orthorhombic ordered InP0.5Sb0.5 (010) surface [#46], 11.0 Å film / PET-MAD-S 1.6 (machine-learned potential) / surface energy γ 0.48 J/m2